Calculated properties

r2SCAN+rVV10 with HSE06 band edges gives the point defect Cu_i in Al4Sb3As [P-43m, No. 215] (ordered compound, μ_i set to the pure elements) (remark: a lower state may be missing; not checked against measurements) a formation energy with Fermi level in mid gap of 1.16 eV and a most stable charge with Fermi level in mid gap of 1 e.
rev-vdW-DF2 with HSE06 band edges gives the point defect I_Sb in Al8SbAs7 [F-43m, No. 216] (ordered compound, μ_i set to the pure elements) (remark: not checked against measurements) a formation energy with Fermi level in mid gap of 0.76 eV and a most stable charge with Fermi level in mid gap of 2 e.
r2SCAN with HSE06 band edges predicts that Hf on Dy's site in Dy2O3 [Ia-3] (on the 8a site with 6 O neighbours at a mean 2.28 Å, in the growth that favours it most, with chemical potentials relative to the elements of -0.04 eV for Hf and -0.77 eV for Dy) (remark: a lower state may be missing; the guest's 4f shell is frozen; not checked against measurements) has a formation energy with Fermi level in mid gap of -1.54 eV.
r2SCAN with HSE06 band edges predicts that a substitutional vanadium impurity at the Si site in Si2CN4 [Aea2, No. 41] (atoms exchanged with reservoirs of the pure elements) (remark: not checked against measurements) has a formation energy with Fermi level in mid gap of 1.55 eV and a most stable charge with Fermi level in mid gap of 0.00 e.
r2SCAN with HSE06 band edges predicts that the point defect Fe_Li in ferroelectric LiTaO3 [R3c, No. 161] (dopant-favourable growth limit, (Δμ_Fe, Δμ_Li) = (0, -2.4) eV with respect to the elements) (remark: not checked against measurements) has a formation energy with Fermi level in mid gap of -1.23 eV.
r2SCAN with HSE06 band edges predicts that the point defect Li_Al in InAl3As4 [P-43m, No. 215] (ordered compound, μ_i set to the pure elements) (remark: not checked against measurements) has a formation energy with Fermi level in mid gap of 1.04 eV and a most stable charge with Fermi level in mid gap of -2 e.
rev-vdW-DF2 with HSE06 band edges gives Cl on Se's site in rock-salt PbSe [Fm-3m] (with the pure elements as reservoirs) (remark: not checked against measurements) a formation energy with Fermi level in mid gap of -0.88 eV and a most stable charge with Fermi level in mid gap of 1 e.
r2SCAN+rVV10 with HSE06 band edges gives the point defect Al_Sb in orthorhombic Sb2Se3 [Pnma, No. 62] (4c Wyckoff site, 5 Se neighbors at an average of 2.84 Å, chemical potentials referenced to the elemental phases (Δμ_i = 0)) (remark: not checked against measurements) a formation energy with Fermi level in mid gap of -1.20 eV and a most stable charge with Fermi level in mid gap of 0.00 e.
hybrid DFT (HSE06) predicts that the point defect W_Mg in MgZn3Se4 [P-43m, No. 215] (ordered compound, μ_i set to the pure elements) (remark: a hybrid suits this metal reservoir poorly; not checked against measurements) has a formation energy with Fermi level in mid gap of 5.04 eV, a most stable charge with Fermi level in mid gap of 2 e, a formation energy with Fermi level at valence band top (charge +2) of 2.40 eV, a formation energy with Fermi level at valence band top (charge +1) of 3.80 eV and a formation energy with Fermi level at valence band top (charge 0) of 5.85 eV.
rev-vdW-DF2 with HSE06 band edges predicts that the point defect Fe_i in quartz-type GeO2 (atoms exchanged with reservoirs of the pure elements) (remark: a lower state may be missing; not checked against measurements) has a formation energy with Fermi level in mid gap of 0.33 eV and a most stable charge with Fermi level in mid gap of 2 e.
rev-vdW-DF2 with HSE06 band edges predicts that the point defect Sc_Y in YAl3N4 [Cm, No. 8] (ordered compound, μ_i set to the pure elements) (remark: not checked against measurements) has a formation energy with Fermi level in mid gap of -1.36 eV and a most stable charge with Fermi level in mid gap of 0.00 e.
r2SCAN with HSE06 band edges predicts that the point defect Pd_Al in Ga7AlAs8 [F-43m, No. 216] (ordered compound, μ_i set to the pure elements) (remark: not checked against measurements) has a formation energy with Fermi level in mid gap of 2.37 eV and a most stable charge with Fermi level in mid gap of -1 e.
r2SCAN+rVV10 with HSE06 band edges predicts that the point defect P_Ge in Ge4Se3S [P-1, No. 2] (ordered alloy, 2i site coordinated by 1 S and 2 Se, average bond length 2.53 Å, elemental reservoirs) (remark: not checked against measurements) has a formation energy with Fermi level in mid gap of 1.16 eV and a most stable charge with Fermi level in mid gap of 1 e.
r2SCAN+rVV10 with HSE06 band edges gives the point defect Ti_As in alpha-As2Te3 (4i Wyckoff site, 6 Te neighbours, mean distance 2.87 Å, chemical potentials set to the elemental phases) (remark: not checked against measurements) a formation energy with Fermi level in mid gap of -2.16 eV and a most stable charge with Fermi level in mid gap of 1 e.
r2SCAN with HSE06 band edges predicts that B replacing Zn in ordered ZnSe0.25S0.75 [P-43m] (ordered alloy, chemical potentials referenced to the elemental phases) (remark: not checked against measurements) has a formation energy with Fermi level in mid gap of 2.36 eV and a most stable charge with Fermi level in mid gap of 1 e.
rev-vdW-DF2 with HSE06 band edges predicts that the point defect In_Ga in luzonite Ga3AlAs4 [P-43m, No. 215] (ordered compound, μ_i set to the pure elements) (remark: not checked against measurements) has a formation energy with Fermi level in mid gap of 0.49 eV and a most stable charge with Fermi level in mid gap of 0.00 e.
r2SCAN with HSE06 band edges gives Sr on Zn's site in Zn2SnO4 [P4122] (on the 4c site with 4 O neighbours at a mean 1.99 Å, with the pure elements as reservoirs) (remark: not converged with the cell's size; not checked against measurements) a formation energy with Fermi level in mid gap of -2.27 eV and a most stable charge with Fermi level in mid gap of 0.00 e.
rev-vdW-DF2 with HSE06 band edges gives the point defect Ir_Pb in Pb2ZrTiO6 [R3m, No. 160] (substitutional 3a site bonded to 9 O, mean bond length at the site 2.77 Å, atoms exchanged with the pure elemental phases) (remark: a lower state may be missing; not checked against measurements) a formation energy with Fermi level in mid gap of 3.44 eV and a most stable charge with Fermi level in mid gap of -1 e.
rev-vdW-DF2 with HSE06 band edges predicts that the point defect Mg_Sb in BiSbTe3 [P2/m, No. 10] (ordered compound, μ_i set to the pure elements) (remark: an unsure finite-size correction; not checked against measurements) has a formation energy with Fermi level in mid gap of -1.38 eV and a most stable charge with Fermi level in mid gap of -1 e.
rev-vdW-DF2 with HSE06 band edges gives Cu on Al's site in Ga3AlP4 [P-43m] (an ordered alloy, with the pure elements as reservoirs) (remark: not checked against measurements) a formation energy with Fermi level in mid gap of 1.91 eV and a most stable charge with Fermi level in mid gap of -2 e.
r2SCAN+rVV10 with HSE06 band edges gives the point defect Ag_i in 2H-MoTe2 [P63/mmc, No. 194] (atoms exchanged with reservoirs of the pure elements) (remark: a lower state may be missing; not checked against measurements) a formation energy with Fermi level in mid gap of 1.35 eV and a most stable charge with Fermi level in mid gap of 1 e.
hybrid DFT (HSE06) predicts that the point defect K_i in stibnite Sb2S3 (atoms exchanged with reservoirs of the pure elements) (remark: a lower state may be missing; not checked against measurements) has a formation energy with Fermi level in mid gap of -0.81 eV, a most stable charge with Fermi level in mid gap of 1 e and a formation energy with Fermi level at valence band top (charge +1) of -1.73 eV.
rev-vdW-DF2 with HSE06 band edges gives Sr on Te's site in alpha-TeO2 [P41212] (with the pure elements as reservoirs) (remark: not converged with the cell's size; not checked against measurements) a formation energy with Fermi level in mid gap of -4.46 eV and a most stable charge with Fermi level in mid gap of -2 e.
r2SCAN+rVV10 with HSE06 band edges predicts that the point defect Bi_Se in MgZnSe2 [P-4m2, No. 115] (ordered compound, μ_i set to the pure elements) (remark: not checked against measurements) has a formation energy with Fermi level in mid gap of 3.57 eV and a most stable charge with Fermi level in mid gap of 0.00 e.